DFT results

Calculations on a (010)-oriented VWAsP surface (space group Pmn2₁, no. 31) (5.7 Å film) with LDA yield a N(E) within ~0.2 eV of E_F of 0.873 states/eV per atom. Calculations on In₂AlN₃ (space group Cm, no. 8) with PBEsol yield a calculated largest energy gap near the Fermi level of 0.583 eV and a calculated energy separation between the highest filled and lowest empty states of 0.583 eV. Calculations on a (112̄0)-oriented CaAuAs surface (space group P6₃mc, no. 186) (6.6 Å film) with r²SCAN (remark: doubtful) yield a surface energy γ of 0.71 J m-2. Calculations on Y₆AlSb₂ (space group P6̄2m, no. 189) with r2SCAN+SOC yield a N(E) within ~0.2 eV of E_F of 1.268 states/eV per atom.